DFT results

cubic Ir in Fm3̄m, kink in the [11̄0]-oriented step on the (110) surface, modeled as a stepped and kinked (15 17 3̄) surface, not reconstructed, inter-kink distance = 8.1 Å, terrace width = 10.2 Å by DFT (PBEsol) → reduction in kink energy due to relaxation 83 meV, additional missing neighbours per kink compared with the unkinked step (within 3.25 Å) 1